| Compound | Symmetry | Case | Functional | Remark | Result |
|---|---|---|---|---|---|
| Al(CH3)I(ads) → Al(CH3)(ads) + I(ads) on Al-terminated Al3Ti(110) | - | - | r2SCAN+rVV10//rev-vdW-DF2 | the same calculation in rev-vdW-DF2 missed its lab check; the top lies below the separated reactants or products | activation barrier relative to the adsorbed reactant 0.05 eV |
| interstitial H2O (molecular or as 2 OH) in a-In-Ga-Zn-O with In:Ga:Zn = 10:1:1 | - | at a site beside a void where it rests at charge 0 as two hydroxyls, with O bonded to In at 2.26 Å, In at 2.32 Å, In at 2.33 Å, and O bonded to In at 2.15 Å, In at 2.18 Å | HSE06 | a learned potential made the glass; not checked against measurements, and a related check on crystals missed; one site in one model | energy of the dissociated state (two OH groups) relative to the molecular state -0.75 eV |
| W | Im-3m, No. 229 | random substitution of tungsten by silicon, 6.0 for every 100 atomic sites of the perfect crystal | GGA-PBEsol | - | mass per unit volume 18.9 g/cm³; volume change relative to the perfect crystal with the same number of lattice sites (uncertainty at least 0.5 percentage points) -1.1 % |
| Si–N bond cleavage in Si(OSiH3)2(OH)-NHSiH3 (silicon oxynitride cluster model) by H2O in aqueous solution | - | associative mechanism, in pure water, 3 extra water molecules treated explicitly | r2SCAN-D4/SMD//B3LYP-D4 | this method missed its lab check; the change with temperature is unreliable; ωB97M-V's Si-N barriers are far below those from measured etch rates | log10 of the Eyring rate constant per bond (s⁻¹) in pure water at 80 °C 1.1; log10 of the Eyring rate constant per bond (s⁻¹) in pure water at 160 °C 1.4 |
| amorphous Ga-Zn oxide (Ga:Zn = 1:2) | - | Ga atom (with a share of the trapped electrons; neighbours O at 1.89, 1.89 and 1.98 Å; nearest metal Zn at 2.38 Å; 2.68 Å from the defect) at interstitial H (charge -1; as a hydroxyl; nearest metals Ga at 2.3 Å, Zn at 2.4 Å, Ga at 2.7 Å, Ga at 2.8 Å and Zn at 2.9 Å) | LAK on r2SCAN geometries | such values missed their lab check; a learned potential made the glass; metals trap two of the electrons, and in HSE06 such forms are almost never as stable as charge +1 | ⁷¹Ga C_Q -21.5 MHz; quadrupole asymmetry parameter η 0.72 |
| a-Si3N4 with 4.3 NH2/nm² and 4.3 NH/nm² | - | reaction Ru(tmm)(CO)3 → Ru(tmm)(CO)2* + CO (Ru(tmm)(CO)3 = tricarbonyl(trimethylenemethane)ruthenium) at a full inhibitor layer of methanesulfonic acid (bound by MeSO3H + NH2* → CH3SO3* + NH3; 3.4 per nm²), 1.16 nm² supercell, gas pressure 10 Pa | transition-state theory on r2SCAN+rVV10 | not checked against measurements; from a constrained structure, not a true saddle; its edge-sharing tetrahedra may be unusually reactive; one patch of a glass that a learned potential made; the final products' energy is unknown; the slab has a lower form; with estimated vibrations | log10 of the site-normalised net rate (s⁻¹) at 150 °C, parallel reactions not considered -39.5; log10 of the site-normalised net rate (s⁻¹) at 250 °C, parallel reactions not considered -32.0; log10 of the site-normalised net rate (s⁻¹) at 350 °C, parallel reactions not considered -26.8 |
| reaction Rh(acac)(CO)2* → Rh(CH3C(O)CHC(CH2)O)(CO)2* + H* on Rh(111) precovered with 10.2 Si per nm² | - | 1.57 nm² cell, acac: acetylacetonate | harmonic transition-state theory on rev-vdW-DF2 | this method missed its lab check on clean surfaces' barriers; may be too fast, as any rise to the separated fragments isn't counted | log10(k_f/s⁻¹) at 200 °C 2.7; log10(k_f/s⁻¹) at 300 °C 4.4; log10(k_f/s⁻¹) at 400 °C 5.6; log10 of the reactive sticking coefficient at 300 °C 0.0 |
| gaseous EtC≡CEt | - | name: 3-hexyne | r2SCAN-D4//ωB97X-D3(BJ) | - | AIE 8.69 eV |
| the reaction Al(N(CH3)2)2F* → Al(N(CH3)2)2* + F* on Al/Rh-terminated RhAl(110) | - | - | RPBE//rev-vdW-DF2 | this method puts whole depositions too far uphill | reaction energy with each species adsorbed separately 0.73 eV |
| amorphous InGaO_x (In/Ga = 3/1) | - | Ga atom (bonded to 4 O at 1.83 to 1.88 Å) (the higher in coupling of 2 such), sample 2, generated by quenching, no defect introduced | r²SCAN | such values missed their lab check; a learned potential made the glass | ⁷¹Ga C_Q 17.9 MHz; quadrupole asymmetry parameter η 0.15 |
| gaseous WCl2Br | - | name: bromodichlorotungsten | ωB97M-V without VV10//ωB97X-D3(BJ) | not checked against measurements | mean static electronic polarisability 13.5 Å³ |
| gas-phase reaction SbCl2(SMe) → SbCl2 + SMe | - | - | a collision-limit estimate on CCSD(T)//PBE0-D3(BJ) | not checked against measurements | common logarithm of an upper bound on the high-pressure-limit rate constant in s⁻¹ at 200 °C -8.3; common logarithm of an upper bound on the high-pressure-limit rate constant in s⁻¹ at 300 °C -3.7; common logarithm of an upper bound on the high-pressure-limit rate constant in s⁻¹ at 400 °C -0.4 |
| uncharged aqueous species [Mo(OH)3(H2O)3] | - | octahedral, S = 3/2 | B3LYP-D4/C-PCM with no outer waters | - | bond length r(O-H) at the H bearing the most positive charge 0.971 Å; zero-point energy 289.3 kJ/mol; coordination number of molybdenum 6 |
| coherently strained Mg film on bare TiN(100) | - | - | GGA-PBEsol | the same calculation in r2SCAN+rVV10 missed its lab check on wetting | energy per atom to add ML 1, referenced to strain-free bulk metal (negative if wetting) -0.02 eV; energy per atom to add ML 2, referenced to strain-free bulk metal 0.07 eV; energy per atom to add ML 3, referenced to strain-free bulk metal 0.07 eV; change in surface energy on adding the first monolayer, relative to the bulk metal -0.04 J/m²; mean adatom binding energy in the first ML, gas-phase atom reference (positive = bound) 1.74 eV |
| InSb | F-43m, No. 216 | ISF lying in the (111) plane, ε_xx = ε_yy = +2%, with x and y in the plane | LDA on r2SCAN geometries | not checked against measurements | fault energy per unit area 45.6 mJ/m² |
| dissociation of adsorbed AlF2I into adsorbed AlFI and F on the Al/Co-terminated CoAl(110) surface | - | - | harmonic transition-state theory on rev-vdW-DF2 | this method missed its lab check on barriers | log10 of the reactive sticking coefficient at 300 °C 0.0 |